## wurtzite AlN with Cr on 41.7% of the cation sites, stress-free, one quasi-random Al28Cr20N48 cell, uniform polarization reversal through the layered hexagonal structure
GGA-PBEsol results
remark: not checked against measurements; an electronic state is unsure; a structure has almost no gap, so the k-mesh may be too coarse
energy of the switched state relative to the initial state, with the dopant sites unchanged: -2.5 meV per formula unit